DFT results

* ordered InP0.25As0.5Sb0.25 (#6): PET-MAD-S 1.6 (machine-learned potential) cell volume per atom 29.2 Å^3/atom
* InScO3 (#221): MACE-MPA-0 (machine-learned potential) cell volume per atom 13.7 Å^3/atom